Relaxed structures from a DFT study of the gas-phase ligand exchange RuH2(O)F2 + AlH3 → RuH3(O)F + AlH2F

They can include metastable forms and fragments. Learned potentials proposed many of the starting structures.

A free molecule (2 F, 2 H, 1 O and 1 Ru atoms, singlet), relaxed in ωB97X-D3(BJ):
6
pbc="F F F"
Ru -0.105 -0.138 -0.101
F -0.82 1.58 -0.262
F 1.373 -0.85 0.796
H 1.046 0.553 -0.899
H -0.553 0.1 1.376
O -0.94 -1.245 -0.909

A free molecule (2 F, 2 H, 1 O and 1 Ru atoms, singlet), relaxed in ωB97X-D3(BJ):
6
pbc="F F F"
Ru -0.104 -0.177 -0.138
F 1.244 0.75 -1.04
F 1.342 -0.794 0.87
H -0.744 1.255 -0.067
H -0.673 0.16 1.285
O -1.065 -1.194 -0.91

A free molecule (1 F, 3 H, 1 O and 1 Ru atoms, singlet), relaxed in ωB97X-D3(BJ):
6
pbc="F F F"
Ru 0.214 -0.066 0.115
F 0.48 1.664 -0.571
H -0.935 0.576 0.967
H -1.142 -0.858 -0.059
H -0.008 -0.498 -1.376
O 1.39 -0.818 0.924
